DFT-LDA gives H-doped perovskite CaTiO3 (2 interstitial H, 1 Ca-site vacancy in 8 formula units) (lowest arrangement found, stress-free, space group P1, pseudocubic axes a ≤ b ≤ c) (remark: not checked against measurements; the perovskite cell's tilts and polarity may come from its cation order) a mean octahedron–anion–octahedron bond angle of 151.6 deg and a max(abs(α − 90°), abs(β − 90°), abs(γ − 90°)) of 1.0 deg.
binary-encounter-Bethe (BEB) theory on G0W0 levels//ωB97X-D3(BJ) predicts that gaseous InMe2(NiPr2) (name: (diisopropylamido)dimethylindium) (remark: not checked against measurements) has a total ionisation cross section σ_ion for 8 eV electrons of 0.0926 Å², a total ionisation cross section σ_ion for 10 eV electrons of 0.644 Å², a total ionisation cross section σ_ion for 12 eV electrons of 1.65 Å², a total ionisation cross section σ_ion for 15 eV electrons of 4.91 Å², a total ionisation cross section σ_ion for 20 eV electrons of 12.1 Å² and a total ionisation cross section σ_ion for 30 eV electrons of 22.2 Å².
r²SCAN predicts that a freestanding 0.44 nm (110) film of Al3Os2 [I4/mmm] (2 atomic layers) (remark: this method missed its lab check on elements' work functions) has a WF of 4.62 eV.
r2SCAN ΔSCF gives an In atom (with a share of the trapped electrons; neighbours O at 2.17, 2.17, 2.18 and 2.48 Å; nearest metal Zn at 2.59 Å; 2.36 Å from the defect) at an O vacancy holding one H (charge -1; as H on metal; the missing O was bonded to 2 In and 2 Zn; nearest metals Zn at 2.0 Å, In at 2.0 Å, Zn at 2.2 Å, In at 2.4 Å and Zn at 3.1 Å) in amorphous 5:1:6 indium-gallium-zinc oxide (remark: not checked against measurements; a learned potential made the glass; it may ionize in a larger cell; metals trap two of the electrons, and in HSE06 such forms are almost never as stable as charge +1; without the cell's charged background, about 0.2 eV higher per unit of positive charge) an In 3d core-level shift (CLS) from the mean In binding energy in the pristine film of -0.59 eV.
HSE gives Ge_Al-V_O in α-aluminum(III) oxide (net spin 0 μB at charge +1 and 1 μB at charge 0) a mass-weighted displacement ΔQ between charge states +1 and 0 of 1.50 amu^½ Å and a maximum displacement of any atom between the q = +1 and q = 0 geometries of 0.15 Å.
RPBE on r2SCAN geometries predicts that Cr_Al in ruthenium monoaluminide (RuAl) [Pm-3m] (rich limits set by the pure elements or spontaneous vacancies, ignoring other compounds) (remark: not checked against measurements) has a solution energy of Cr under Ru-rich conditions, relative to bulk Cr of -0.11 eV and a solution energy of Cr under Al-rich conditions, relative to bulk Cr of 1.16 eV.
r²SCAN gives an O atom (bonded to 2 In and 1 Ga; 2.77 Å from the defect) at an O vacancy (charge 0; the missing O was bonded to 2 In and 2 Ga; nearest metals Ga at 1.3 Å, In at 1.9 Å, In at 2.2 Å, Ga at 2.6 Å and Ga at 3.6 Å) in a-In-Ga-O (cation ratio In:Ga = 1:1) (remark: not checked against measurements; a learned potential made the glass; with the core hole its sign may differ) an O 1s BE shift (initial state only) vs. mean O BE of the defect-free film of -0.46 eV and an initial-state O 1s core-level shift (CLS) from the same atom's binding energy in the pristine structure of -0.01 eV.
r2SCAN+rVV10 predicts that a C atom (bonded to 2 H and O, and to O of the surface) of intact adsorbed HCHO on hydroxylated monoclinic HfO2(-111), with 2.3 terminal OH and 2.3 bridging OH per nm² (coverage 0.76 per nm²) (remark: a bond of the surface opens) has a C–H bond length of 1.10 Å, a C–O bond length of 1.36 Å, an adsorbate–substrate bond distance d(C–O) of 1.45 Å and a vertical distance above the highest heavy atom of the adsorbate-free surface of 0.4 Å.
harmonic transition-state theory on optB88-vdW//rev-vdW-DF2 predicts that the surface step SiH4* + I* → SiH3* + HI* on the Si-terminated Mo3Si(110) surface carrying 5.9 preadsorbed I per nm² (1.35 nm² cell) (remark: the same calculation in rev-vdW-DF2 missed its lab check on clean surfaces' barriers; an adsorbed state may be short-lived) has a log10(k_rev/s⁻¹) at 300 °C, per site at unit coverages of 6.3.
PBEsol ΔSCF on r2SCAN geometries predicts that a Hf atom (bonded to 5 O at 2.07 to 2.72 Å and 1 C at 2.20 Å; bonded to the added C; 2.7 Å into the monoclinic HfO2(001) from the electrode's outer plane) at C on O's site (1.5 Å outside the electrode's outer plane) in a stack of m-HfO2(001) between two Ti3AlC(001) contacts (remark: atoms' shifts narrowly missed their lab check; one small model of the interface; atoms move off their sites; the stack's own moments are left out; without the defect, a final state screened by an electron from the metal, up to 1 eV under the poorly screened one; a final state screened by an electron from the metal, up to 1 eV under the poorly screened one; the frozen core made Hf's shifts 21% too large in test molecules) has a change in the same atom's Hf 4f binding energy on introducing the defect of -0.63 eV, an initial-state contribution to the Hf 4f core-level shift relative to the same atom without the defect of -0.46 eV and a Hf 4f chemical shift due to final-state effects, relative to the same atom in the defect-free system of -0.17 eV.
ωB97M-V//r2SCAN+rVV10 predicts that MoF6 on the GaN(0001) surface with 3/4 ML OH and 1/4 ML H2O on the top Ga atoms (coverage 0.95 per nm², reacted: MoOF6 (with O from the surface, on Ga)) (remark: not checked against measurements; the slab has an unscreened polarization field; the surface is metastable, as it has a lower form; other products may be lower) has an energy change on reactive adsorption of the gas-phase molecule (negative if exothermic) of -2.30 eV.
r2SCAN molecular dynamics gives one impact of a neutral 25 eV Ar atom on HCl-treated α-cristobalite SiO2(101), 4.9 single silanols and 2.5 added HCl per nm² (incident along the normal, aimed at a point 0.1 Å from the highest Si atom, on a line that passes 1.16 Å from H 0.5 Å above the top and 0.81 Å from O 0.1 Å below the top, slab at 0 K) (remark: the total energy wasn't well conserved; one trajectory, not a mean) a final KE of the retained atoms (t = 536 fs) of 2.54 eV, a potential-energy increase ΔEp in the final frame, at 536 fs of 3.28 eV and a total energy absorbed by the damping that represents the bulk at the final time of 536 fs of 18.30 eV.
RPBE at r2SCAN's lattice gives Al_Si-Al_Si in sinoite (disilicon dinitride oxide) (charge 0, C1 symmetry) an Al-O bond distance at the defect site of 1.712 Å.
ωB97M-V/C-PCM//B3LYP-D4 gives the aqueous cleavage of the Ti-N bond of Ti(OH)3-NHTi(OH)3 (a cluster model of the oxidised surface of a nitride of Ti) by oxalic acid (3 further explicit waters, etchant at 1 mol/L, a path on which the metal first binds the new group) (remark: this method missed its lab check; the change with temperature is unreliable; the metal has fewer neighbors than in many solids, so may react far more easily than its film; the metal may hold too few waters; ωB97M-V's barriers on metals are below measured ones; forms with a further bridge, which can be much lower, were left out) a log10 of the pseudo-first-order Eyring rate constant per bond in s⁻¹ at 80 °C and 1 mol/L etchant of 6.1.
HISS predicts that N on O's site near the interface of amorphous Al2O3 on amorphous In3GaZn2O8 (0.1 Å into the amorphous In3GaZn2O8 from interface 1, at a site bonded to 1 Al + 1 Ga + 1 In, Fermi level at the VBM of amorphous In3GaZn2O8, against N2 molecules and O2 molecules) (remark: one site in one model; not checked against measurements) has a defect formation energy in charge state 0 of 4.97 eV and a defect formation energy in charge state -1 of 7.29 eV.
PBEsol on HSE06 geometries gives Si_Hf-Sr_Hf in hafnium zirconate (HfZrO4) [Pc] (polar orthorhombic phase, Hf and Zr in alternate (001) planes, charge -1, spin 1/2, about C1 symmetry, nucleus: Zr with 7 O at 2.06 to 2.34 Å, 2.15 Å from the atom with the most spin) (remark: this charge is never the stable one) a quadrupole interaction constant eQV_zz/h for zirconium-91 of 33.3 MHz and a net unpaired spin inside the atomic Voronoi polyhedron of 0.007 electrons.
r2SCAN+rVV10 gives a self-standing CeO2(100) film of 6 cationic layers derived from the bulk Fm-3m fluorite structure (with 1 HF taken up on each face per 29 Å² cell) (remark: not checked against measurements) a surface formation energy (mean of both faces, relative to the crystal and free HF at 0 K) of 0.6 J/m2, an energy referenced to the cubic fluorite bulk (Fm-3m) and gaseous HF at 0 K of 191.3 meV per cation and an E_ads per HF on the clean slab (negative if exothermic) of -2.380 eV.
r2SCAN+rVV10//rev-vdW-DF2 predicts that the reaction Al(C2H5)Cl* → AlCl* + C2H5* on Al-terminated NiAl(100) (remark: the same calculation in rev-vdW-DF2 missed its lab check) has an Ea from the adsorbed reactant of 0.42 eV.
GGA-PBEsol predicts that Ni_3 on θ-TaN(0001) terminated by 1 ML NH at the next N sites (lowest form found, unreacted with the surface) (remark: the same calculation in r2SCAN+rVV10 missed its lab check; a much lower form counts as reacted only by a slightly stretched bond; rests on an intact structure that is metastable against reacting with the surface; an idealized termination) has an energy cost of splitting off one atom as an isolated adatom of 2.67 eV.
r²SCAN predicts that Ag in place of Al at the Σ = 5 (310) symmetric tilt grain boundary (tilt axis [001]) in θ-CuAl2 (one solute atom per 0.91 nm²) (remark: not checked against measurements) has a Rice-Wang embrittlement energy per solute atom, signed negative for embrittlers and positive for cohesion enhancers, solute at its lowest-energy site on either fracture surface of -0.04 eV, a solute-induced change in work of separation, with the solute at its most stable site on either fracture surface of -0.01 J/m2 and a surface segregation energy from a substitutional site in bulk CuAl2, solute at its most stable site on either fracture surface (negative if bound) of -0.54 eV.
LDA on r2SCAN+rVV10 geometries predicts that a freestanding anatase-phase (I41/amd) TiO2 nanosheet with (101) faces and 6 cation layers (2×1 cell, bare, doped with 1 Zn for Ti and 1 O vacancy per 39 Å² cell, dopants in the outermost cation layer) (remark: the same calculation in r2SCAN+rVV10 missed its lab check) has an energy of segregation from the centre of the film (negative if favourable) of -1.168 eV per Zn.
HSE predicts that Al on Si's site next to B on Si's site in 3C-SiC [F-43m] (in its lowest form at each charge) (remark: not checked against measurements) has a lowest diagonal component of the elastic dipole tensor in its principal axes, for charge state -1 and a Fermi level at the valence band edge (positive if it swells the crystal) of -6.7 eV, an elastic dipole tensor, middle principal component, q = -1, EF at VBM, positive if the defect expands the lattice of -2.8 eV and a largest elastic dipole eigenvalue at charge -1, Fermi energy at the valence-band maximum (positive if the lattice expands) of -1.7 eV.
HSEsol predicts that La on Hf's site next to P on Si's site in HfSiO4 [I41/amd] (in its lowest form at each charge) (remark: its two charges lie on unlike sites or axes; not checked against measurements) has a (0/2−) CTL above the VBM of 6.04 eV, a pressure coefficient of the (0/-2) transition level relative to the valence band maximum of 21 meV/GPa and a pressure coefficient of the (0/-2) transition level relative to the conduction band, as depth below the CBM of 2 meV/GPa.
ωB97X-D3(BJ) gives the gas-phase oxidative addition Rh(EtCp) + Cl2 → Rh(EtCp)Cl2 a Hirshfeld charge q_Rh in reactant 1 of 0.23 e, a second-reactant Cl-Cl bond length for the bond that reacts of 1.98 Å, a Mayer bond order of the reactive chlorine–chlorine bond in reactant 2 of 1.10 and a q(Cl) (Hirshfeld, reacting atom of reactant 2) of 0 e.
GGA-PBEsol predicts that C diffusion along the fcc Cu Σ3[1-10](111) STGB (remark: the same calculation in r2SCAN missed its lab check) has an energy of the segregated solute minus that at its most stable site in bulk Cu of -0.04 eV.
RPBE//r2SCAN+rVV10 gives the reaction Ni(py)* + pyridine(g) → Ni(py)2* (py = pyridine) at a top Ni atom (originally bonded to 5 F) on (110)-oriented NiF2 surface (1.20 nm² cell) (remark: not checked against measurements; a state may be metastable) a reaction energy of ligand uptake of 0.34 eV.
LAK on r2SCAN geometries gives an O atom (of a hydroxyl; neighbours In at 2.22 Å (which has 6 O), In at 2.23 Å (6 O), In at 2.27 Å (6 O); H at 0.989 Å; 0.99 Å from the defect) at interstitial H (charge -1; as a hydroxyl; nearest metals In at 2.6 Å, In at 2.7 Å, In at 2.7 Å, In at 2.8 Å and In at 2.9 Å) in amorphous 2:3:1 indium-gallium-zinc oxide (remark: such values missed their lab check; a learned potential made the glass; it may ionize in a larger cell; metals trap two of the electrons, and in HSE06 such forms are almost never as stable as charge +1; includes a lasting rearrangement of the glass) an oxygen-17 quadrupolar coupling C_Q of -5.37 MHz and an asymmetry ηQ of the quadrupole coupling tensor of 0.35.
HSE gives Cl_O-Sc_Zr in monoclinic zirconium(IV) oxide [P21/c] (charge +1, spin 1/2, on the O site with 3 Zr at a mean 2.09 Å, about C1 symmetry, nucleus: Zr with 7 O at 2.06 to 2.26 Å, 2.26 Å from the atom with the most spin) (remark: this charge is never the stable one) a quadrupole interaction constant eQV_zz/h for zirconium-91 of -28.1 MHz, an asymmetry of the EFG tensor of 0.44, a net unpaired spin inside the atomic Voronoi polyhedron of -0.007 electrons, a PAW-sphere s spin population of the atom of -0.002 electrons, a net p-electron spin within the atom's projector augmented-wave sphere of -0.001 electrons and a Nd↑ − Nd↓ in the atom's PAW sphere of -0.006 electrons.
HSE06 on r2SCAN geometries gives an O atom (bonded to 3 Ga; 2.85 Å from the defect) at an O vacancy holding one H (charge -1; as H on metal; the missing O was bonded to 2 Ga and 1 Zn; nearest metals Ga at 1.7 Å, Zn at 2.0 Å, Ga at 2.5 Å, Zn at 3.0 Å and Ga at 3.1 Å) in a-Ga-Zn-O (cation ratio Ga:Zn = 2:1) (remark: such values missed their lab check; a learned potential made the glass; metals trap two of the electrons) an oxygen-17 quadrupolar coupling C_Q of 5.32 MHz.
r2SCAN on r2SCAN+rVV10 geometries predicts that free-standing α-Ga2O3 in the corundum structure (R-3c, (10-10) slab, thickness = 3 cation layers) (indexed on a 5.0 × 5.0 × 13.4 Å cell, bare) (remark: not checked against measurements) has an energy of the bulk phase the film was cut from, relative to β (C2/m) of 28.6 meV per cation.
HSE gives a Si vacancy near the interface of SiO2 on the (1-100) face of 4H-SiC (1.0 Å into the 4H-SiC from interface 1, at a site bonded to 3 C + 1 O) (remark: one site in one model; its rebonding leaves an atom further out short of a bond; this method missed its lab check) an isotropic C-13 hyperfine coupling of the atom with the most spin at charge state -3 of 45.0 MHz.
HSE06 on r2SCAN geometries gives Pb-doped β-Ga2O3 (C2/m, 4.17% of Ga sites substituted, 1.6×10²¹ cm⁻³) (periodic array of neutral dopants, site beside 6 O, at the undoped r2SCAN lattice, site symmetry m, no spin-orbit coupling) (remark: not checked against measurements; another form is close in energy, and other methods may prefer it) a magnetic moment per impurity atom of 1 Bohr magnetons, an atom-resolved magnetic moment M(Pb) of 0.38 Bohr magnetons and a magnetic moment on the neighbours of Pb of 0.59 Bohr magnetons.